DFT results

orthorhombic WNiSi (space group Pnma), (0 0 1) slab, film 13.9 angstroms in thickness | r2SCAN+rVV10 (remark: doubtful: it includes the strain energy of another functional's geometry) | surface energy: 3.11 J m-2
RbO4I (space group I41/a), (001) surface, 12.9 Å film | HSEsol (remark: doubtful: it includes the strain energy of another functional's geometry) | surface energy: 0.15 J m-2